Calculated properties

Q: What does optB88-vdW//rev-vdW-DF2 give for Rh(acac)(cod) adsorbed on Rh(111) precovered with 5.1 O per nm² (1.57 nm² cell, acac: acetylacetonate, cod: 1,5-cyclooctadiene) (remark: the same calculation in rev-vdW-DF2 missed its lab check on clean surfaces)?
A: The ΔE_ads (negative for stable adsorption) is -2.01 eV and the weakening of adsorption relative to the clean surface (positive if weaker) is 0.74 eV.